optB86b-vdW on r2SCAN geometries run on TiSi (space group Pnma), Ru diffusing by the vacancy mechanism, replacing titanium, paired with a titanium vacancy, with b < c < a (remark: not checked against measurements) finished: solute–vacancy binding enthalpy at 0 K (positive when the pair is bound) = 0.47 eV